First-principles data

## CuNiV4O12 in C2
r2SCAN+U results
Bader partial charge averaged over Cu sites: 1.35 e
Bader partial charge averaged over Ni sites: 1.45 e
Bader partial charge averaged over V sites: 2.31 e
Bader partial charge averaged over O sites: -1.00 e

## C5H7N3O2 in P-1
r2SCAN+rVV10 results
Bader partial charge averaged over C sites: 0.66 e
Bader partial charge averaged over H sites: 0.10 e
Bader partial charge averaged over O sites: -1.19 e
Bader partial charge averaged over N sites: -0.53 e

## Na2PdPb in C2/m
r2SCAN results
Bader partial charge averaged over Na sites: 0.77 e
Bader partial charge averaged over Pd sites: -0.77 e
Bader partial charge averaged over Pb sites: -0.76 e

## ordered Ta0.5Nb1.5CAs in P3m1
r2SCAN results
Bader partial charge averaged over Ta sites: 1.64 e
Bader partial charge averaged over Nb sites: 1.49 e
Bader partial charge averaged over C sites: -1.90 e
Bader partial charge averaged over As sites: -1.14 e